DFT results

When Mg2CdZnTe4 (R3m) is calculated with PBEsol (remark: without LO-TO splitting), the top zone-centre optical mode is 258 1/cm.

When AgTeF6 (Fm-3m) ((111) in-plane biaxial strain of +0.8%) is calculated with HSE06, the average volume per atom is 21 Å^3/atom.

When L12 Ni3Co is calculated with PBEsol (remark: without LO-TO splitting), the top zone-centre optical mode is 290 1/cm.

We ran r2SCAN on ordered ScSe0.5S0.5 (R-3m) and found that its average volume per atom is 19 Å^3/atom.